First-principles data

crystal & symmetry & case & method & remark & result \\
\hline
indium gallium aluminum phosphide (In2Ga3Al3P8) & Pm & Ge dopant on an In site (Ge_In) (site 1 of 2), site fraction 1/4 & r2SCAN+SOC & doubtful: it includes the strain energy of another functional's geometry & substitution energy 1.46 eV \\
Nb-Pd compound NbPd & C2/m & (100) surface plane, 13.6-Å-thick slab & r2SCAN meta-GGA & - & work function φ 4.32 eV \\
In5AlP2As4 & P3m1 & Ti dopant on an In site (Ti_In) (site 2 of 5), x_Ti = 20% & TASK & - & net magnetic moment of the simulation cell (spin only) 1 μB; largest local magnetic moment (spin contribution) 1.029 μB \\
ordered Mg0.5Hg0.5Te & P3m1 & - & r2SCAN meta-GGA & - & mean atomic volume 34.7 A^3/atom \\
Al8P5Bi3 & Pm & - & DFT (PBEsol) & - & ΔH_f -0.24 eV/atom \\
Fe-Pd-Pt compound FePd4Pt4 & C2/m & - & TASK & - & density of electronic states g(E) within roughly 0.4 eV on either side of the Fermi level 0.924 states/eV per atom; DOS spin polarization near E_F -19.21 %; largest local magnetic moment (spin contribution) 3.645 μB \\
Mn2IrSi & F-43m & Ge substituting for Si, 1 in 8 & PBEsol+DMFT & - & largest persistent d-electron local moment in the paramagnet 2.995 μB; largest instantaneous d-shell moment m_inst 3.262 μB \\
VRuCoGa & F-43m & - & DFT-LDA & - & theoretical bandgap 0.00 eV \\
Mn-Co-Ni compound Mn2Co3Ni3 & P4mm & - & r2SCAN meta-GGA & - & density of electronic states g(E) within roughly 0.4 eV on either side of the Fermi level 0.722 states/eV per atom; DOS spin polarization near E_F -47.95 %; largest local magnetic moment (spin contribution) 3.611 μB \\
double perovskite MgLa2GeO6 & - & - & HSE06 hybrid DFT & - & theoretical maximum gap around the Fermi energy 6.196 eV; theoretical energy gap between occupied and unoccupied states 6.196 eV \\
Ag4Zn5Al & P4/mmm & (110) surface, 5.9 Å film & DFT-LDA & - & theoretical bandgap 0.00 eV \\
Nb3Mo5CN7 & Pm & neutral Nb-on-Mo antisite (site 2 of 5), 32-atom cell & DFT (PBEsol) & - & density of electronic states g(E) within roughly 0.4 eV on either side of the Fermi level 0.294 states/eV per atom \\